Calculated properties

With r2SCAN meta-GGA, we obtain for Mn3Al10 (P63/mmc) a net transport spin polarization along the majority-spin direction of 0.00 %, a lowest Drude plasma frequency in any crystal direction of 1.98 eV, a maximum plasma frequency over all directions of 2.23 eV, a ρλ product of 33.5 10⁻¹⁶ Ω m², a resistivity–mean free path product along the most favorable axis of 30.8 10⁻¹⁶ Ω m² and a ρλ figure of merit along the least favorable axis of 40.6 10⁻¹⁶ Ω m².
Calculations on gallium antimonide-I (110) with RPBE yield a ΔE_O (RPBE) of 0.89 eV, an energy of adsorption of CO (GGA-RPBE) of -0.10 eV and a ΔE(*O) − ΔE(*CO) (GGA-RPBE) of 1.00 eV.
Calculations on Zn2SnGeAs4 (I-4) with HSE06 hybrid DFT yield a calculated smallest direct gap of 0.83 eV, a calculated band gap including spin-orbit coupling of 0.72 eV, a density of 5.35 g/cm³ and a ΔE vs. competing phases of 5 meV atom⁻¹.
Calculations on AgCu7 (P4/mmm, #123) with r2SCAN meta-GGA yield a formation energy of 0.05 eV per atom.